Computed values

Calculations on the reaction N-[C3H7Cl2Si]* + Ru(EtCp)2 → N-Ru(EtCp)* + [C3H7Cl2Si]EtCp (Ru(EtCp)2 = bis(ethylcyclopentadienyl)ruthenium) at a full inhibitor layer of trichloro(propyl)silane (bound by Si(nPr)Cl3 + H* → SiC3H7Cl2* + HCl; 2.6 per nm²), less one molecule per cell, on amorphous Si3N4 with surface densities of 4.3 NH2 and 4.3 NH per nm² (slab cell with a surface area of 1.16 nm²) with HSE06-D3(BJ)//r2SCAN+rVV10 (remark: not checked against measurements; a spectator ligand has slipped on or left its metal; from a constrained structure, not a true saddle; its edge-sharing tetrahedra may be unusually reactive; one patch of a glass that a learned potential made; the slab has a lower form) yield an E_TS relative to the separated reactants of 3.20 eV and a reaction barrier from the adsorbed state of 4.00 eV.

With optB88-vdW//r2SCAN+rVV10, we obtain for the reaction O-H* + Ru(tmm)(CO)3 → O-Ru(CO)3(tmm·H)* (Ru(tmm)(CO)3 = tricarbonyl(trimethylenemethane)ruthenium) at a full inhibitor layer of bis(dimethylamino)dimethylsilane (bound by SiMe2(NMe2)2 + H* → SiC4H12N* + C2H7N; 1.7 per nm²), less one molecule per cell, on OH-terminated amorphous HfO2 (6.7 OH nm⁻²) (slab cell with a surface area of 1.19 nm²) (remark: not checked against measurements; one patch of a glass that a learned potential made) an E_TS relative to the separated reactants of 0.52 eV, a reaction barrier from the adsorbed state of 1.57 eV, an E_TS(inhibited) − E_TS(uninhibited), each at its best site of 0.27 eV and a reaction energy with the products still adsorbed, referenced to the separated reactants of -0.63 eV.

Calculations on the reaction Si-C + NH3 → Si-NH2 + H-C of one molecule with one Si-C bond in H-free amorphous silicon oxycarbide with 9 at.% C (Si42C10O64 model) (for a single site chosen for its low-energy transition state, bond length 1.94 Å, the Si under attack bound to 3 O and 1 C and the departing C to 4 Si, Si–C–Si angles to the bond 106°, 110° and 114°) with r2SCAN+rVV10 (remark: barely checked against measurements; the glass is a bond-switching model; probably about 0.2 eV too low, to judge by coupled cluster on molecules) yield a barrier height ΔE‡ relative to the infinitely separated molecule and glass of 0.21 eV and a barrier to reaction from the molecule's energetically most favourable state beside the bond of 0.97 eV.

Calculations on the reaction [C2H3O2]* + WCl5 → Cl* + [C2H3O2]WCl4* at a full inhibitor layer of acetic acid (bound by AcOH → C2H3O2* + ½ H2; 5.6 per nm²) on clean (100)-oriented TiN surface (slab cell with a surface area of 1.78 nm²) with optB88-vdW//r2SCAN+rVV10 (remark: not checked against measurements; an unconfirmed saddle) yield an E_TS relative to the separated reactants of -0.47 eV.

Calculations on the reaction O-H* + Mo(NtBu)2(NMe2)2 → O-Mo(NtBu)2(NMe2)* + HNMe2 (Mo(NtBu)2(NMe2)2 = bis(tert-butylimido)bis(dimethylamido)molybdenum) at a full inhibitor layer of bis(dimethylamino)dimethylsilane (bound by SiMe2(NMe2)2 + H* → SiC4H12N* + C2H7N; 2.1 per nm²) on OH-terminated amorphous SiO2 (4.1 OH nm⁻²) (slab cell with a surface area of 1.45 nm²) with HSE06-D3(BJ)//r2SCAN+rVV10 (remark: not checked against measurements; from a constrained structure, not a true saddle; one patch of a glass that a learned potential made; the slab has a lower form) yield an E_TS relative to the separated reactants of 0.17 eV and a reaction barrier from the adsorbed state of 1.04 eV.

Calculations on the reaction Ru(tmm)(CO)3 → C7H5O3Ru* + H* (by C-H scission; Ru(tmm)(CO)3 = tricarbonyl(trimethylenemethane)ruthenium) at a full inhibitor layer of butanethiol (bound by BuSH → C4H9S* + ½ H2; 5.4 per nm²) on bare Pt(111) slab (slab cell with a surface area of 1.67 nm²) with optB88-vdW//r2SCAN+rVV10 (remark: not checked against measurements; a surface atom is drawn up, over an unknown barrier; from a constrained structure, not a true saddle) yield an E_TS relative to the separated reactants of 3.82 eV, a reaction barrier from the adsorbed state of 4.36 eV and an E_TS(inhibited) − E_TS(uninhibited), each at its best site of 6.03 eV.

With r2SCAN+rVV10, we obtain for the reaction GaMe3 → C3H8Ga* + H* (by C-H scission; GaMe3 = trimethylgallium) at a full inhibitor layer of butanethiol (bound by BuSH → C4H9S* + ½ H2; 5.9 per nm²), less one molecule per cell, on bare Mo(110) (1.54 nm² cell) (remark: not checked against measurements; the top may be a constrained point on the way into the layer) an E_TS relative to the separated reactants of 0.58 eV and an E_TS(inhibited) − E_TS(uninhibited), each at its best site of 2.08 eV.

Calculations on the reaction [C6H17N2Si]* + RuCp2 → C5H5* + [C6H17N2Si]Ru(C5H5)* (RuCp2 = bis(cyclopentadienyl)ruthenium) at a full inhibitor layer of bis(dimethylamino)dimethylsilane (bound by SiMe2(NMe2)2 → SiC6H17N2* + ½ H2; 1.9 per nm²) on bare Ru(0001) slab (slab cell with a surface area of 1.57 nm²) with rev-vdW-DF2//r2SCAN+rVV10 (remark: not checked against measurements; an unconfirmed saddle) yield an E_TS relative to the separated reactants of 1.80 eV and a reaction barrier from the adsorbed state of 2.46 eV.

With r2SCAN+rVV10, we obtain for the reaction Ru(tmm)(CO)3 → Ru(tmm)(CO)2* + CO* (Ru(tmm)(CO)3 = tricarbonyl(trimethylenemethane)ruthenium) at a full inhibitor layer of butylphosphonic acid (bound by BuPO3H2 → PC4H10O3* + ½ H2; 5.4 per nm²) on bare Cu(111) slab (slab cell with a surface area of 1.48 nm²) (remark: not checked against measurements; a higher saddle may lie on the way; a surface atom is drawn up, over an unknown barrier; an unconfirmed saddle; the inhibitors move aside, over an unknown barrier) an E_TS relative to the separated reactants of 2.99 eV, a reaction barrier from the adsorbed state of 3.37 eV and an E_TS(inhibited) − E_TS(uninhibited), each at its best site of 3.75 eV.

Calculations on the reaction HfI4 → HfI3* + I* at a full inhibitor layer of pyridine (bound by pyridine → C5H4N* + ½ H2; 4.7 per nm²), less one molecule per cell, on bare W(110) slab (slab cell with a surface area of 1.48 nm²) with optB88-vdW//r2SCAN+rVV10 (remark: not checked against measurements; the inhibitors move aside, over an unknown barrier; the top may be a constrained point on the way into the layer) yield an E_TS relative to the separated reactants of -0.77 eV and an E_TS(inhibited) − E_TS(uninhibited), each at its best site of 3.70 eV.

With ωB97M-V//r2SCAN+rVV10, we obtain for the reaction O-H* + Hf(NMe2)4 → O-Hf(NMe2)3* + HNMe2 (Hf(NMe2)4 = tetrakis(dimethylamido)hafnium) at a full inhibitor layer of ethanol (bound by EtOH + OH* → C2H5O* + H2O; 4.5 per nm²), less one molecule per cell, on hydroxylated monoclinic ZrO2(-111), with 4.5 bridging OH per nm² (1.33 nm² cell) (remark: not checked against measurements) an E_TS relative to the separated reactants of -1.20 eV, a reaction barrier from the adsorbed state of 0.09 eV, an E_TS(inhibited) − E_TS(uninhibited), each at its best site of 1.44 eV, a reaction energy with the products still adsorbed, referenced to the separated reactants of -2.31 eV and a reaction energy including product desorption, relative to the separated reactants of -1.40 eV.

Calculations on the reaction Al-O + H2O → Al-OH + H-O of one molecule with one Al-O bond in amorphous phase of Al3O3N (minimum from a search over such bonds) with r2SCAN on r2SCAN+rVV10 geometries (remark: barely checked against measurements; a learned potential made the glass; probably about 0.2 eV too low, to judge by coupled cluster on molecules; the search is unsure in glasses with a metal; the molecule may have easier ways to react; a higher saddle may lie on the way) yield a barrier height ΔE‡ relative to the infinitely separated molecule and glass of 0.27 eV.

Calculations on the reaction [C5H7O2]* + Ru(tmm)(CO)3 → [C5H7O2]Ru(tmm)(CO)2* + CO (Ru(tmm)(CO)3 = tricarbonyl(trimethylenemethane)ruthenium) at a full inhibitor layer of acetylacetone (enol) (bound by Hacac + OH* → C5H7O2* + H2O; 2.8 per nm²) on wurtzite CoO(0001) with 5.7 bridging OH per nm² (a model of cobalt's native oxide) (1.40 nm² cell) with optB88-vdW//r2SCAN+rVV10 (remark: not checked against measurements; from a constrained structure, not a true saddle; other bonds change too; this method nearly closes the oxide's gap) yield an E_TS relative to the separated reactants of 3.87 eV and a reaction barrier from the adsorbed state of 4.62 eV.

Calculations on the reaction O-H* + AlMe3 → O-AlMe2* + CH4 (AlMe3 = trimethylaluminium) at a full inhibitor layer of acetic acid (bound by AcOH + OH* → C2H3O2* + H2O; 5.4 per nm²), less one molecule per cell, on OH-terminated amorphous Al2O3 (7.2 OH nm⁻²) (slab cell with a surface area of 1.11 nm²) with ωB97M-V//r2SCAN+rVV10 (remark: not checked against measurements; an unconfirmed saddle; one patch of a glass that a learned potential made; the reference layer relaxed to a lower form; the slab has a lower form) yield an E_TS relative to the separated reactants of -0.24 eV, a reaction barrier from the adsorbed state of 1.29 eV and an E_TS(inhibited) − E_TS(uninhibited), each at its best site of 1.09 eV.

Calculations on the reaction Si-O + HBr → Si-Br + H-O of one molecule with one Si-O bond in PSG with a 1:8 P:Si atomic ratio (modeled as Si32P4O74) (averaged over 3 representative bonds) with r2SCAN+rVV10 (remark: barely checked against measurements; the glass is a bond-switching model; probably about 0.2 eV too low, to judge by coupled cluster on molecules; at some sites the attacked bond doesn't fully break) yield a barrier height ΔE‡ relative to the infinitely separated molecule and glass of 1.83 eV and a barrier to reaction from the molecule's energetically most favourable state beside the bond of 1.71 eV.

With rev-vdW-DF2 on r2SCAN+rVV10 geometries, we obtain for the reaction Si-H + H2O → Si-OH + H2 of one molecule with one Si-H bond in a-SiN:H with 20 at.% H (Si44N62H26 model) (r(Si–H) = 1.49 Å, one bond selected for low E_TS, attacked Si CN = 1 (H) + 3 (N), leaving H CN = 1 (Si)) (remark: barely checked against measurements; the glass is a bond-switching model; probably about 0.2 eV too low, to judge by coupled cluster on molecules) a barrier height ΔE‡ relative to the infinitely separated molecule and glass of 0.70 eV and a barrier to reaction from the molecule's energetically most favourable state beside the bond of 0.47 eV.

With HSE06-D3(BJ)//r2SCAN+rVV10, we obtain for the reaction [C4H9O3P]H* + Ru(EtCp)2 → [C4H9O3P]Ru(EtCp)* + EtCpH (Ru(EtCp)2 = bis(ethylcyclopentadienyl)ruthenium) at a full inhibitor layer of butylphosphonic acid (bound by BuPO3H2 + OH* → PC4H10O3* + H2O; 3.4 per nm²) on OH-terminated amorphous TiO2 (4.1 OH nm⁻²) (slab cell with a surface area of 1.46 nm²) (remark: not checked against measurements; one patch of a glass that a learned potential made) an E_TS relative to the separated reactants of 2.02 eV, a reaction barrier from the adsorbed state of 2.93 eV, a reaction energy with the products still adsorbed, referenced to the separated reactants of 0.59 eV and a reaction energy including product desorption, relative to the separated reactants of 1.76 eV.

Calculations on the reaction Si-O + NH3 → Si-NH2 + H-O of one molecule with one Si-O bond in H-containing amorphous SiOCN (11 at.% H, simulated as Si40O40N18C10H14) (averaged over 3 representative bonds) with r2SCAN+rVV10 (remark: barely checked against measurements; the glass is a bond-switching model; probably about 0.2 eV too low, to judge by coupled cluster on molecules; at some sites the attacked bond doesn't fully break; at some sites the search may have missed a lower form) yield a barrier height ΔE‡ relative to the infinitely separated molecule and glass of 2.16 eV and a barrier to reaction from the molecule's energetically most favourable state beside the bond of 2.74 eV.

Calculations on the reaction O-H* + TiCl4 → O-TiCl3* + HCl on model native oxide of Cu: Cu2O(100), bridging OH coverage 5.6 per nm² (slab cell with a surface area of 1.43 nm²) with HSE06-D3(BJ)//r2SCAN+rVV10 (remark: r2SCAN+rVV10 missed its lab check on barriers) yield an E_TS relative to the separated reactants of -0.72 eV.

Calculations on the reaction Si-F + NH3 → Si-NH2 + HF of one molecule with one Si-F bond in fluorine-doped silicate glass (SiOF) with 7 at% F (Si36F8O68 supercell) (minimum from a search over such bonds) with PBE0-D3(BJ) on r2SCAN+rVV10 geometries (remark: barely checked against measurements; the glass is a bond-switching model; probably about 0.2 eV too low, to judge by coupled cluster on molecules) yield a barrier height ΔE‡ relative to the infinitely separated molecule and glass of 0.54 eV.

With rev-vdW-DF2 on r2SCAN+rVV10 geometries, we obtain for the reaction Si-C + NH3 → Si-NH2 + H-C of one molecule with one Si-C bond in amorphous SiCN:H with a hydrogen content of 21 at.% (simulation cell Si46N32C26H28) (at one 1.92 Å bond picked for a low transition state, with the attacked Si bonded to 1 H, 1 N and 2 C, and the leaving C to 1 H and 3 Si at angles of 97°, 112° and 133° to the bond) (remark: barely checked against measurements; the glass is a bond-switching model; this glass's gap and easiest reactions may be those of defects; probably about 0.2 eV too low, to judge by coupled cluster on molecules) a barrier height ΔE‡ relative to the infinitely separated molecule and glass of 0.69 eV and a barrier to reaction from the molecule's energetically most favourable state beside the bond of 1.11 eV.

With optB88-vdW//r2SCAN+rVV10, we obtain for the reaction O-[C3H9Si]* + MoCl5 → O-MoCl4* + [C3H9Si]Cl at a full inhibitor layer of (dimethylamino)trimethylsilane (bound by SiMe3(NMe2) + H* → SiC3H9* + C2H7N; 2.7 per nm²) on a-WO3 with 4.1 OH/nm² (W native oxide model) (slab cell with a surface area of 1.46 nm²) (remark: not checked against measurements; a surface atom is drawn up, over an unknown barrier; an unconfirmed saddle; one patch of a glass that a learned potential made) an E_TS relative to the separated reactants of 1.58 eV and a reaction barrier from the adsorbed state of 2.22 eV.

Calculations on the reaction O-H* + TiCl4 → O-TiCl3* + HCl on model Ru native oxide: disordered RuO2 overlayer on Ru(0001), 3.8 OH per nm² (slab cell with a surface area of 1.57 nm²) with rev-vdW-DF2//r2SCAN+rVV10 (remark: r2SCAN+rVV10 missed its lab check on barriers; a structure isn't fully relaxed; its electronic state is in doubt; one patch of a glass that a learned potential made; other bonds change too) yield an E_TS relative to the separated reactants of -0.66 eV.

Calculations on the reaction Si-H + HCl → Si-Cl + H2 of one molecule with one Si-H bond in amorphous SiCN:H with a hydrogen content of 39 at.% (simulation cell Si36N22C28H54) (attack at Si with 1 H, 1 N and 2 C nearest neighbors, breaking a typical 1.5 Å bond to H, itself attached to 1 Si) with r2SCAN+rVV10 (remark: barely checked against measurements; the glass is a bond-switching model; probably about 0.2 eV too low, to judge by coupled cluster on molecules) yield a barrier height ΔE‡ relative to the infinitely separated molecule and glass of 0.96 eV and a barrier to reaction from the molecule's energetically most favourable state beside the bond of 1.41 eV.

Calculations on the reaction S-S + HF → S-F + H-S of one molecule with one S-S bond in amorphous phase of GeS2 (at one 2.05 Å bond picked as typical, with the attacked S bonded to 1 S and 1 Ge, and the leaving S to 2 S at an angle of 107° to the bond) with rev-vdW-DF2 on r2SCAN+rVV10 geometries (remark: barely checked against measurements; a learned potential made the glass; other bonds change too; probably about 0.2 eV too low, to judge by coupled cluster on molecules; the highest of 2 saddles; a higher saddle may lie on the way) yield a barrier height ΔE‡ relative to the infinitely separated molecule and glass of 2.14 eV and a barrier to reaction from the molecule's energetically most favourable state beside the bond of 2.46 eV.